With r2SCAN, we obtain for Hf4FeN2 (Cmcm) a volume of 14.5 Å³ per atom.